crystal & case & theory & remark & result \\
\hline
Rh(acac)3* -> Rh(CH$_3$C(O)CHC(CH$_2$)O)(acac)2* + H* on Rh(211), CH$_3$ precoverage 0.6 per nm² & 1.78 nm² cell, acac: acetylacetonate & harmonic transition-state theory on optB88-vdW//rev-vdW-DF2 & the same calculation in rev-vdW-DF2 missed its lab check on clean surfaces' barriers; may be too fast, as any rise to the separated fragments isn't counted & log10 of the forward rate constant in s⁻¹ (200 °C) 6.6; log10 of the forward rate constant in s⁻¹ (300 °C) 7.4; log10 of the forward rate constant in s⁻¹ (400 °C) 8.0 \\
loss of one I atom from adsorbed SiI$_3$N(CH$_3$)$_2$ to the Si/Ti-terminated Ti$_5$Si$_3$(0001) surface, leaving SiI$_2$N(CH$_3$)$_2$* and I* & - & harmonic transition-state theory on optB88-vdW//rev-vdW-DF2 & the same calculation in rev-vdW-DF2 missed its lab check on barriers; the program warned about an electronic state; it probably has a faster way to split; the saddle is mainly another motion than the bond's breaking & log10 of the forward rate constant in s⁻¹ (200 °C) 11.8; log10 of the forward rate constant in s⁻¹ (300 °C) 11.9; log10 of the forward rate constant in s⁻¹ (400 °C) 11.9; log10 of the backward rate constant in s⁻¹ (300 °C, per site at unit coverages) -21.3; log10 of the reaction probability per collision from the gas (300 °C) 0.0 \\
*IrCl3 → *IrCl2 + *Cl on C2H5*-precovered Ir(111), 4.8 C2H5* nm⁻² & surface cell area 1.03 nm² & harmonic transition-state theory on r2SCAN+rVV10//rev-vdW-DF2 & the same calculation in rev-vdW-DF2 missed its lab check on clean surfaces' barriers; the layer rearranges into a higher form than its reference, and a lower one may exist; may be too fast, as any rise to the separated fragments isn't counted & log10 of the forward rate constant in s⁻¹ (200 °C) 8.3; log10 of the forward rate constant in s⁻¹ (300 °C) 9.1; log10 of the forward rate constant in s⁻¹ (400 °C) 9.7; log10 of the reaction probability per collision from the gas (300 °C, if the layer doesn't block it) 0.0 \\
the reaction Hf(NH2)CpCl3* + H* → Hf(NH2)CpCl2* + HCl* on Hf/N-terminated HfN(100) & - & harmonic transition-state theory on RPBE//rev-vdW-DF2 & a reactant or product has no intact minimum & log10 of the forward rate constant in s⁻¹ (200 °C, per site at unit coverages) -26.5; log10 of the forward rate constant in s⁻¹ (300 °C, per site at unit coverages) -19.6; log10 of the forward rate constant in s⁻¹ (400 °C, per site at unit coverages) -14.8 \\
formation of Al(N(CH$_3$)$_2$)3* and Cl* from Al(N(CH$_3$)$_2$)3Cl* on the Ni$_2$Al$_3$(10$\bar{1}$1) slab terminated by Al atoms & - & harmonic transition-state theory on RPBE//rev-vdW-DF2 & - & log10 of the forward rate constant in s⁻¹ (200 °C) 8.4; log10 of the forward rate constant in s⁻¹ (300 °C) 9.4; log10 of the forward rate constant in s⁻¹ (400 °C) 10.1; log10 of the backward rate constant in s⁻¹ (300 °C, per site at unit coverages) -1.0 \\
reaction MoO2(acac)2* → MoO(acac)2* + O* on Mo(111) & acac: acetylacetonate & harmonic transition-state theory on rev-vdW-DF2 & this method missed its lab check on barriers; only an estimate, as no saddle converged & log10 of the forward rate constant in s⁻¹ (200 °C) 7.4; log10 of the forward rate constant in s⁻¹ (300 °C) 8.4; log10 of the forward rate constant in s⁻¹ (400 °C) 9.1; log10 of the backward rate constant in s⁻¹ (300 °C, per site at unit coverages) 0.8; log10 of the reaction probability per collision from the gas (300 °C) 0.0 \\
reaction Ru(CH2CHCHCH2)(PhEt)* → Ru(CH2CHCHCH)(PhEt)* + H* on Ru(0001) precovered with 7.5 O per nm² & 1.59 nm² cell, PhEt: ethylbenzene & harmonic transition-state theory on r2SCAN+rVV10//rev-vdW-DF2 & the same calculation in rev-vdW-DF2 missed its lab check on clean surfaces' barriers; an adsorbate's ring lies on the surface, and has nearly left its metal; an adsorbed state may be short-lived; the barrier may be far too high, as the path may not begin at the reactant's lowest pose; may be too fast, as any rise to the separated fragments isn't counted & log10 of the forward rate constant in s⁻¹ (200 °C) 5.1; log10 of the forward rate constant in s⁻¹ (300 °C) 6.5; log10 of the forward rate constant in s⁻¹ (400 °C) 7.4 \\
the reaction Me-amd* → CH3NC(CH3)NCH2* + H* on Al-terminated NiAl(100) & Me-amd: N,N'-dimethylacetamidinate & harmonic transition-state theory on rev-vdW-DF2 & this method missed its lab check on barriers & log10 of the forward rate constant in s⁻¹ (200 °C) 6.8; log10 of the forward rate constant in s⁻¹ (300 °C) 7.8; log10 of the forward rate constant in s⁻¹ (400 °C) 8.5; log10 of the backward rate constant in s⁻¹ (300 °C, per site at unit coverages) 4.5 \\
the reaction Si3H8* → SiH3SiH2SiH2* + H* on Si-terminated tetragonal MoSi2(112) precovered with 4.0 PF3 per nm² & 1.24 nm² cell & harmonic transition-state theory on r2SCAN+rVV10//rev-vdW-DF2 & the same calculation in rev-vdW-DF2 missed its lab check on clean surfaces' barriers; the surface itself rearranges; the layer rearranges into a lower form than its reference; an adsorbed state may be short-lived; the layer has a lower arrangement that the search missed; counts from the reactant's rearranged layer; the top may be too high, as its layer is in a higher form than the reactant's; the search may have missed a lower arrangement of the layer & log10 of the forward rate constant in s⁻¹ (200 °C) 8.3; log10 of the forward rate constant in s⁻¹ (300 °C) 8.9; log10 of the forward rate constant in s⁻¹ (400 °C) 9.4 \\
reaction Mo(N(CH3)2)2* → Mo(CH3NCH2)(N(CH3)2)* + H* on Si-terminated Mo5Si3(110) & - & harmonic transition-state theory on optB88-vdW//rev-vdW-DF2 & the same calculation in rev-vdW-DF2 missed its lab check on barriers & log10 of the forward rate constant in s⁻¹ (200 °C) 7.3; log10 of the forward rate constant in s⁻¹ (300 °C) 8.3; log10 of the forward rate constant in s⁻¹ (400 °C) 9.0; log10 of the backward rate constant in s⁻¹ (300 °C, per site at unit coverages) 3.1 \\
reaction Hf(CH3O)(MeCp)2(CH3)* → Hf(MeCp)2(CH3)* + CH3O* on Si-terminated HfSi(210) (axes b < c < a) & - & harmonic transition-state theory on optB88-vdW//rev-vdW-DF2 & the same calculation in rev-vdW-DF2 missed its lab check on barriers; DFT didn't follow the whole path & log10 of the forward rate constant in s⁻¹ (200 °C) 8.6; log10 of the forward rate constant in s⁻¹ (300 °C) 9.3; log10 of the forward rate constant in s⁻¹ (400 °C) 9.8; log10 of the backward rate constant in s⁻¹ (300 °C, per site at unit coverages) 6.4; log10 of the reaction probability per collision from the gas (300 °C) 0.0 \\
reaction Si2H6* → 2 SiH3* on Ni/Si-terminated NiSi(111) precovered with 1.9 acac per nm² & 1.54 nm² cell, acac: acetylacetonate & harmonic transition-state theory on RPBE//rev-vdW-DF2 & the path may rise further; only an estimate, as no saddle converged; the reactant is unbound in this method, so this means little & log10 of the forward rate constant in s⁻¹ (200 °C) 1.7; log10 of the forward rate constant in s⁻¹ (300 °C) 3.2; log10 of the forward rate constant in s⁻¹ (400 °C) 4.3 \\
reaction Al(MeCp)Cl* → Al(MeCp)* + Cl* on Al-terminated D023-ZrAl3(110) & - & harmonic transition-state theory on rev-vdW-DF2 & this method missed its lab check on barriers & log10 of the forward rate constant in s⁻¹ (200 °C) 11.4; log10 of the forward rate constant in s⁻¹ (300 °C) 11.7; log10 of the forward rate constant in s⁻¹ (400 °C) 11.9; log10 of the backward rate constant in s⁻¹ (300 °C, per site at unit coverages) 11.3 \\
reaction SiH4* → SiH3* + H* on Si-terminated CoSi2(111) precovered with 2.7 Me-amd per nm² & 1.49 nm² cell, Me-amd: N,N'-dimethylacetamidinate & harmonic transition-state theory on r2SCAN+rVV10//rev-vdW-DF2 & the same calculation in rev-vdW-DF2 missed its lab check on clean surfaces' barriers; the layer rearranges into a lower form than its reference; the layer has a lower arrangement that the search missed; counts from the reactant's rearranged layer & log10 of the forward rate constant in s⁻¹ (200 °C) 7.1; log10 of the forward rate constant in s⁻¹ (300 °C) 7.9; log10 of the forward rate constant in s⁻¹ (400 °C) 8.4; log10 of the backward rate constant in s⁻¹ (300 °C, per site at unit coverages) -0.8 \\
elementary step CH$_3$N* + * → CH$_3$* + N* on Pt(111) & - & harmonic transition-state theory on rev-vdW-DF2 & this method missed its lab check on barriers & log10 of the forward rate constant in s⁻¹ (200 °C) -4.7; log10 of the forward rate constant in s⁻¹ (300 °C) -1.5; log10 of the forward rate constant in s⁻¹ (400 °C) 0.7; log10 of the backward rate constant in s⁻¹ (300 °C, per site at unit coverages) 0.5 \\
SiF$_2$I* scission to SiF$_2$* + I* on Si-terminated ZrSi$_2$ (021) (axis convention c < a < b) & - & harmonic transition-state theory on optB88-vdW//rev-vdW-DF2 & the same calculation in rev-vdW-DF2 missed its lab check on barriers & log10 of the forward rate constant in s⁻¹ (200 °C) 9.8; log10 of the forward rate constant in s⁻¹ (300 °C) 10.4; log10 of the forward rate constant in s⁻¹ (400 °C) 10.7; log10 of the backward rate constant in s⁻¹ (300 °C, per site at unit coverages) 3.5 \\